Computed values

## rutile TiO2 with 1 Ti replaced by Dy and 1 interstitial hydrogen in a supercell of 16 formula units, lowest arrangement found, stress-free, space group P1, the ideal rutile cell's axes a ≤ b
DFT-LDA results
remark: not checked against measurements; the rutile cell can't hold a distortion that may lower it; the cell is polar, so this may be a frozen ferroelectric's response; undoped rutile TiO2 comes out much too soft; includes local shifts around the defects
polarization P from ionic displacements and formal charges: 7.2 μC cm⁻²

## rutile TiO2 with 2 Al for Ti and 1 O vacancy in 8 formula units, lowest arrangement found, (001) film clamped to the lattice of RuO2, space group Cm, the ideal rutile cell's axes a ≤ b
DFT (PBEsol) results
remark: not checked against measurements; the film keeps a shear from its dopants' order; undoped rutile TiO2 comes out much too soft; includes local shifts around the defects
polarization P from ionic displacements and formal charges: 12.4 μC cm⁻²

## rutile TiO2 with 2 Ga for Ti and 1 W for Ti in 16 formula units, lowest arrangement found, stress-free, space group Fmm2, the ideal rutile cell's axes a ≤ b
DFT (PBEsol) results
remark: not checked against measurements; the cell is polar, so this may be a frozen ferroelectric's response; undoped rutile TiO2 comes out much too soft; includes local shifts around the defects
polarization P from ionic displacements and formal charges: 4.5 μC cm⁻²

## rutile-type TiO2 with 2 substitutional Y on the Ti sublattice and 1 vacancy on the O sublattice per 8-formula-unit cell, lowest arrangement found, (101) film clamped to the lattice of MoO2, space group P1, the ideal rutile cell's axes
r²SCAN+rVV10 results
remark: not checked against measurements; the film keeps a shear from its dopants' order; undoped rutile TiO2 comes out much too soft; includes local shifts around the defects
polarization P from ionic displacements and formal charges: 10.4 μC cm⁻²